First-principles data

bare tungsten(110), bis(ethylbenzene)molybdenum adsorbed on a full inhibitor layer of (dimethylamino)trimethylsilane (bound by SiMe3(NMe2) → SiC5H14N* + ½ H2; 2.0 per nm²), 1.48 nm² cell by r2SCAN+rVV10 (remark: not checked against measurements; a structure isn't fully relaxed) → molecular adsorption energy (negative if bound) -0.77 eV
two-atom system of uncharged Kr and I in free space, lowest electronic state found, relative to the separate atoms by scalar-relativistic CCSD(T) (remark: not checked against measurements) → interaction energy (1.5 Å apart) 41.18 eV, interaction energy (1.6 Å apart) 29.40 eV, interaction energy (1.8 Å apart) 15.57 eV, interaction energy (2 Å apart) 8.259 eV, interaction energy (2.2 Å apart) 4.301 eV, interaction energy (2.4 Å apart) 2.200 eV
rutile SnO2, substitutional hydrogen on the oxygen site, charge +1, no free-carrier scattering, averaged over directions by PBEsol (partly with r2SCAN force constants) + T-matrix and Boltzmann transport (remark: the same calculation in r2SCAN missed its lab check on dopants that give free carriers; the defect's scattering is probably a little low; rough, as a distortion around the defect is nearly unstable) → threshold defect concentration (lowering the lattice thermal conductivity at 300 K by 10%) 1.8e+19 cm⁻³, threshold defect concentration (lowering the lattice thermal conductivity at 300 K by 50%) 2.9e+20 cm⁻³
a-InGaZnO (In:Ga:Zn = 3:1:2), O atom (bonded to 2 In and 2 Zn at 1.94 to 2.22 Å), defect-free, quenched sample 5 by r2SCAN meta-GGA (remark: such values missed their lab check; a learned potential made the glass) → quadrupole coupling C_Q of ¹⁷O 3.37 MHz, field-gradient asymmetry η 0.70
bare TiN(100), reaction [C4H7O]* + Ru(chd)(CO)3 → [C4H7O]Ru(chd)(CO)2* + CO (Ru(chd)(CO)3 = tricarbonyl(1,3-cyclohexadiene)ruthenium) at a full inhibitor layer of butanal (bound by butanal → C4H7O* + ½ H2; 5.6 per nm²), 1.78 nm² cell by optB88-vdW//r2SCAN+rVV10 (remark: not checked against measurements; from a constrained structure, not a true saddle) → transition-state energy (relative to the separated reactants) 4.06 eV
arsenic-substituted Al0.67Sc0.33N in the wurtzite structure at an anion-site concentration of 2.08%, stress-free, one quasi-random Al32Sc16N47As cell, single domain by r2SCAN meta-GGA (remark: not checked against measurements) → elastic constant C11 304 GPa, elastic constant C12 146 GPa, elastic constant C13 124 GPa, elastic constant C33 219 GPa, elastic constant C44 99 GPa
clean Si(001)-(2×1) under −1.5% biaxial strain, reaction Sn (second layer) + Si (top layer) → Sn (top layer) + Si (second layer) (direct exchange between the top two layers; the two bonded atoms swap places directly, with no adatom or vacancy to help), 2.29 nm² cell by transition-state theory on HSE06-D3(BJ)//r2SCAN+rVV10 (remark: not checked against measurements; a bare dimer is flat rather than buckled in some state; a spin crossing wasn't calculated; a structure isn't fully relaxed; its electronic state is in doubt) → log10 of the rate constant of crossing the barrier in s⁻¹ (400 °C) 6.1, log10 of the rate constant of crossing the barrier in s⁻¹ (600 °C) 7.7, log10 of the rate constant of crossing the barrier in s⁻¹ (800 °C) 8.8, log10 of the rate constant of crossing the barrier in s⁻¹ (1000 °C) 9.5
Cl at the Σ5 (001) twist grain boundary in fcc Rh, one solute atom per 0.72 nm² by r2SCAN meta-GGA (remark: only its sign was checked against measurements) → Rice-Wang change in the work of separation per solute atom (negative if embrittling) (solute left where the cleavage finds it) -3.27 eV, change in the work of separation per area (solute left where the cleavage finds it) -0.73 J/m²